[optPBE-vdW] WCs2ClBr5 (space group I4mm, tetragonal), neutral tungsten-on-bromine antisite defect (site 1 of 2), relative to the pure elements, supercell of 36 atoms (remark: doubtful: it includes the strain energy of another functional's geometry): defect formation energy = 6.8 eV
[MACE-MPA-0 (machine-learned potential)] monoclinic CdZnIn4O8 (space group C2/m), neutral point defect Va_{O} (next to 3 In and 1 Zn), 28-atom host supercell, chemical potentials taken from the elemental phases: defect formation energy = 3.7 eV
[mBEEF] cubic MgPt3 (space group Pm-3m), neutral point defect Pt_{Mg}, 32-atom supercell, Pt-rich conditions (remark: doubtful: it includes the strain energy of another functional's geometry): defect formation energy = 0.1 eV
[rSCAN] hexagonal SrNi2Al9 (space group P6/mmm), neutral point defect Va_{Al} (10-fold site), 24-atom host supercell, chemical potentials taken from the elemental phases (remark: doubtful: it includes the strain energy of another functional's geometry): defect formation energy = 1.0 eV
[r²SCAN+rVV10] PtPdS4 (space group P21/c), neutral Pt-on-Pd antisite, 24-atom cell, from the pure elements: defect formation energy = -0.1 eV
[r2SCAN meta-GGA] RuCo2PtAl4 (space group R-3m), neutral Ru-on-Pt antisite, 32-atom cell, from the pure elements (remark: doubtful): defect formation energy = 0.0 eV
[PET-MAD-S 1.6 (machine-learned potential)] Sn2GeSi (space group Cm), neutral Ge vacancy (next to 4 Sn), 24-atom cell, from the pure elements: defect formation energy = 1.8 eV
[r2SCAN meta-GGA] Pt5Pd7 (space group Cm), neutral Pt vacancy (site 1 of 5), 36-atom cell, Pd-rich: defect formation energy = 0.9 eV
[HSE06 hybrid DFT] tetragonal Rh2AgSe4 (space group I4_1/amd), neutral point defect Ag_{Rh}, 28-atom host supercell, chemical potentials taken from the elemental phases (remark: doubtful: it includes the strain energy of another functional's geometry): defect formation energy = 2.5 eV
[SOGGA11] hexagonal Sc4SnC2Sb (space group P-6m2), neutral point defect Va_{Sb}, 32-atom host supercell, chemical potentials taken from the elemental phases: defect formation energy = 1.5 eV
[r2SCAN meta-GGA] PbRu2O6 (space group P-31m), neutral Kr interstitial, 27-atom cell, from the pure elements: defect formation energy = 5.1 eV
[DFT (PBEsol)] tetragonal ZnAl (space group P4/nmm), neutral point defect C_{i}, 32-atom supercell, Al-rich conditions (remark: doubtful): defect formation energy = 1.4 eV
[SCAN+rVV10] tetragonal Ir3Ni (space group P4/mmm), neutral point defect Ni_{Ir} (next to 12 Ir), 32-atom supercell, Ir-rich conditions (remark: doubtful: it includes the strain energy of another functional's geometry): defect formation energy = 0.3 eV
[DFT (PBEsol)] hexagonal SnSi2Ge3 (space group P6_3mc), neutral point defect Si_{Ge} (next to 3 Si and 1 Sn), 36-atom host supercell, chemical potentials taken from the elemental phases: defect formation energy = 0.1 eV
[r2SCAN meta-GGA] trigonal AlNbCN (space group P3m1), neutral point defect N_{Al} (next to 4 C), 36-atom host supercell, chemical potentials taken from the elemental phases: defect formation energy = 5.7 eV
[optB88-vdW] monoclinic TeSe2 (space group C2), neutral point defect Li_{i}, 24-atom supercell, Te-rich conditions (remark: doubtful: it includes the strain energy of another functional's geometry): defect formation energy = -0.8 eV
[DFT (PBEsol)] cubic CuIn4AlO8 (space group F-43m), neutral point defect Va_{O} (next to 1 Al), 28-atom host supercell, chemical potentials taken from the elemental phases: defect formation energy = 3.8 eV
[r²SCAN+SOC] tetragonal Ca2Pt4GaSn3 (space group P-4m2), neutral point defect H_{i}, 30-atom host supercell, chemical potentials taken from the elemental phases (remark: doubtful: it includes the strain energy of another functional's geometry): defect formation energy = 0.1 eV
[BEEF-vdW] orthorhombic W3CoB3 (space group Cmcm), neutral point defect Va_{Co}, 42-atom host supercell, chemical potentials taken from the elemental phases (remark: doubtful: it includes the strain energy of another functional's geometry): defect formation energy = 1.5 eV
[DFT-LDA] Mg4CdZnO6 (space group C2/m), neutral Zn-on-Mg antisite (site 1 of 2), 24-atom cell, from the pure elements (remark: doubtful: it includes the strain energy of another functional's geometry): defect formation energy = 2.7 eV
[BEEF-vdW] HfRh2Zn (space group P4/mmm), neutral Hf vacancy, 32-atom cell, from the pure elements (remark: doubtful: it includes the strain energy of another functional's geometry): defect formation energy = 3.2 eV
[SevenNet-0 (machine-learned potential)] tetragonal TiPd12Sn3 (space group P4/mmm), neutral point defect Va_{Pd} (site 5 of 5), 32-atom host supercell, chemical potentials taken from the elemental phases: defect formation energy = 0.8 eV
[HSE06 hybrid DFT] rhombohedral Y8GeP3Te4 (space group R-3m), neutral point defect Te_{i}, 32-atom host supercell, chemical potentials taken from the elemental phases (remark: doubtful: it includes the strain energy of another functional's geometry): defect formation energy = 2.8 eV
[MS-B86bl] trigonal HfOsP (space group P31m), neutral point defect Va_{P} (next to 3 Hf and 6 Os), 27-atom host supercell, chemical potentials taken from the elemental phases (remark: doubtful: it includes the strain energy of another functional's geometry): defect formation energy = 1.1 eV
[DFT (PBEsol)] tetragonal Rb2SeF4Br2 (space group I4/mmm), neutral point defect Va_{Br}, 36-atom host supercell, chemical potentials taken from the elemental phases: defect formation energy = 1.5 eV
[PET-OMat-S (machine-learned potential)] tetragonal TiCrIr6 (space group P4/mmm), neutral point defect Cr_{Ti}, 32-atom host supercell, chemical potentials taken from the elemental phases: defect formation energy = 2.1 eV
[r2SCAN meta-GGA] SrAuZn2Ga (space group I4mm), neutral Au-on-Zn antisite, 25-atom cell, from the pure elements: defect formation energy = -0.3 eV
[PET-OMAD-S (machine-learned potential)] rhombohedral Pd5In (space group R32), neutral point defect Va_{In}, 24-atom supercell, Pd-rich conditions: defect formation energy = 1.7 eV
[HSE06+D3(BJ)] tetragonal CdZnI4 (space group P-4m2), neutral point defect Va_{I} (next to 2 Zn), 24-atom host supercell, chemical potentials taken from the elemental phases (remark: doubtful: it includes the strain energy of another functional's geometry): defect formation energy = 3.8 eV
[DFT (PBEsol)] KCaAs (space group P4/nmm), neutral K vacancy, 24-atom cell, from the pure elements: defect formation energy = 2.1 eV
[HSE06+D3(BJ)] InTeI (space group C2/m), neutral In vacancy, 36-atom cell, from the pure elements (remark: doubtful: it includes the strain energy of another functional's geometry): defect formation energy = 3.0 eV
[r2SCAN meta-GGA] Sc5InN6 (space group Pmmm), neutral Sc vacancy (site 2 of 3), 48-atom cell, from the pure elements: defect formation energy = 10.0 eV